Computed values

Crystal, Symmetry, System, Method, Remark, Result
Zr2MoB6, P6/mmm, -, LDA, -, calculated electronic band gap 0.0 eV
Mg2ScNi3, P4/mmm, -, HSE06, -, calculated electronic band gap 0.0 eV
Y2ScGaN4, Pmmm, -, SCAN+rVV10, doubtful: it includes the strain energy of another functional's geometry, formation energy per atom -1.5 eV per atom
Zr4In2BO, P-3m1, -, LDA, -, calculated electronic band gap 0.0 eV
rock-salt germanium telluride, -, -, LDA, doubtful: it includes the strain energy of another functional's geometry, energy difference ΔE with respect to the R3m phase 5.93 meV atom⁻¹
Mg3Hg4S5Se2, R3m, -, r2SCAN, -, softest optical mode frequency at q = 0 (negative if unstable) 17.15 cm^-1; directionally averaged lattice thermal conductivity κL at 300 K 1.733 W/m-K; κ_lat ⊥ c at 300 K 2.270 W/m-K; orientation-averaged phonon thermal conductivity at 300 K for isotopically pure material 1.770 W/m-K
kesterite Ag2ZnSnTe4, -, +1.5% biaxial strain in the (001) plane, evGW0@r2SCAN, -, calculated electronic band gap 0.8 eV
Nb6PdAu, Pm-3, -, LDA, -, electronic density of states near the Fermi level (within about 0.4 eV) 1.101 states/eV per atom; mixing energy relative to Nb3Au and Nb3Pd in the Pm-3n structure 0.777 meV atom⁻¹
NaCuAl2O4, R-3m, 2 + 2 superlattice, GAM, -, lowest photon energy hν with α ≥ 10 μm⁻¹ 3.011 eV; reflectivity R(λ = 589 nm) 13.13 %; optical constant n at 589 nm 2.131; 589 nm extinction coefficient 0.092; optical constant n at 193 nm 1.858; 193 nm extinction coefficient 0.456
Al3N2P, Imm2, -, PET-OMat-S (machine-learned potential), -, softest optical mode frequency at q = 0 (negative if unstable) 189.4 cm^-1
ScPtNiCu, Pmmm, -, mBEEF, -, average volume per atom 14 A^3/atom
MgAu2O4, I41/a, -, HISS+SOC, -, calculated electronic band gap 3.8 eV
NSe2, Im-3, -, HSE06+D3(BJ), -, calculated minimum direct energy gap 0.637 eV
TaNbGe, I4mm, on the lattice of TaNbSn, r2SCAN+SOC, -, electronic density of states near the Fermi level (within about 0.2 eV) 0.463 states/eV per atom; Fermi velocity averaged over the Fermi surface 4.709 10⁵ m/s
CdHgZn6S8, P3m1, -, PBEsol, -, softest optical mode frequency at q = 0 (negative if unstable) 20.44 cm^-1
Ti2RuZn, P4/mmm, +2% uniaxial strain along [001], r2SCAN, -, "electronic density of states near the Fermi level (within about 0.2 eV) 0.407 states/eV per atom; Fermi velocity averaged over the Fermi surface 3.214 10⁵ m/s; strain energy 2.406 meV atom⁻¹; σ (uniaxial, tension positive) 2.469 GPa"